DFT results

Task: estimate the r2SCAN ΔSCF on r2SCAN+rVV10 geometries result for a Hf atom (bonded to 4 Br, and to 2 O of the surface) of intact adsorbed HfBr4 on amorphous SiO2 with 4.1 OH groups/nm² (adsorbed at a surface density of 0.69 × 10¹⁴ per cm²) (remark: not checked against measurements; one small patch, and a learned potential made the glass; the surface is metastable, as it has a lower form; less sure for a transition metal in a compound).
Answer: core-level Hf 4f7/2 binding-energy shift (relative to Hf bonded to 4 Br in gaseous HfBr4) -0.98 eV, initial-state part of the Hf 4f7/2 shift (relative to Hf bonded to 4 Br in gaseous HfBr4) -0.31 eV and final-state (screening) part of the Hf 4f7/2 shift (relative to Hf bonded to 4 Br in gaseous HfBr4) -0.67 eV

Task: estimate the LAK + Landauer transport result for the Σ85 (920)[001] symmetric tilt grain boundary in fcc Rh (remark: the same calculation in r2SCAN missed its lab check).
Answer: specific resistance 0.357 fΩ m², mean electron reflection probability 46.1 % and Landauer conductance per area 1.291 ×10¹⁵ S/m²

Q: What does HSE06 hybrid DFT give for the (H_i–O_i) defect complex in monoclinic zirconium oxide (charge 0, spin 1/2, about C1 symmetry, nucleus: Zr with 8 O at 2.06 to 2.36 Å, 4.26 Å from the atom with the most spin) (remark: this charge is never the stable one; the isotropic part lacks core polarization)?
A: The axial ⁹¹Zr hyperfine coupling b (A∥ = a + 2b) is -2.00 MHz.

Q: What does r2SCAN meta-GGA give for an O atom (bonded to 3 In and 1 Zn at 2.00 to 2.22 Å) in In-Ga-Zn oxide (amorphous, 2:2:1 metal atomic ratio) (melt-quench model no. 7, without defects) (remark: such values missed their lab check; a learned potential made the glass)?
A: The quadrupole coupling C_Q of ¹⁷O is -1.82 MHz and the field-gradient asymmetry η is 0.29.

Task: estimate the rev-vdW-DF2 result for CH3CCH3 surface species on a NiSi2(111) slab with silicon termination.
Answer: net Bader charge on the adsorbate -0.78 e, work function change on adsorption (one adsorbate per 1.15 nm²) -0.29 eV and highest harmonic wavenumber of the adsorbate 2988 cm-1

Q: What does r2SCAN+rVV10 give for the etch step (*Si)(*SiH)2SiH + CF2(g) → (*Si)(*SiH)SiH-CF2-*SiH (CF2 inserting into the Si-Si chain bond) on Si(110), with one H on each top Si atom (1.25 nm² cell) (remark: so low a frequency is only rough)?
A: The lower bound on the transition state's imaginary frequency is 174 cm-1.

Task: estimate the ωB97M-V/SMD//B3LYP-D4 with 12 explicit outer waters result for the formation of the neutral complex [Mn(C3H2O4)(H2O)4] from [Mn(H2O)6]²⁺ and C3H2O4²⁻ with release of 2 H2O in aqueous solution (ligand, in any protonation state: malonate) (remark: this method missed its lab check; the method's mean absolute error on like measurements is 1.8 log units).
Answer: log10 of the binding constant at 25 °C 4.6 and standard Gibbs energy of reaction at 25 °C -26.2 kJ/mol

Task: estimate the r2SCAN+rVV10 result for a 4-atom ruthenium cluster supported on monolayer SnS2 in the 1T phase (most stable flat-lying geometry) (remark: the flat form isn't level).
Answer: shortest Ru-Ru distance within the cluster 2.37 Å, shortest distance to a surface S atom 2.28 Å, net Bader charge on the cluster 1.12 e, net Hirshfeld spin moment on the cluster 3.6 μB and adhesion energy against the free cluster frozen in this shape (positive if bound) 12.64 eV

Task: estimate the rev-vdW-DF2 result for the MoI/Mo(111) adsorption system (remark: this method missed its lab check).
Answer: formation energy (against Mo(s), HI(g) and H2(g)) -2.34 eV

Task: estimate the ωB97M-V/C-PCM//B3LYP-D4 with no outer waters result for the aqueous equilibrium [Zn(H2O)6]²⁺ + NO3⁻ ⇌ [Zn(NO3)(H2O)5]⁺ + H2O (ligand, in any protonation state: nitrate) (remark: the same calculation in ωB97M-V/SMD missed its lab check).
Answer: log10 of the binding constant at 25 °C 2.0

Q: What does r2SCAN+rVV10 give for an antiparallel bilayer of SnS2 on HfS2 with its upper layer shifted 1/6 of the cell's long diagonal from AbC CbA stacking (sites lettered from the bottom, anions in capitals, strained to a common lattice, AbC AcB is at 1/3) (remark: not checked against measurements)?
A: The energy relative to AbC AcB stacking is 45.20 meV per unit cell, the interlayer spacing between the facing atomic planes is 3.413 Å and the electrostatic potential step (vacuum above minus below) is 49.4 mV.

Q: What does r2SCAN + a Boltzmann size-effect model give for CaF2-type platinum dialuminide (single-crystalline, (001) top surface, I ∥ [110], specularity parameter p = 0 at all surfaces) (remark: not checked against measurements; its bulk resistivity comes from a calculation that missed its lab check)?
A: The square-wire resistivity at 295 K (5 nm wide) is 23.8 μΩ cm, the square-wire resistivity at 295 K (10 nm wide) is 15.0 μΩ cm and the square-wire resistivity at 295 K (20 nm wide) is 10.7 μΩ cm.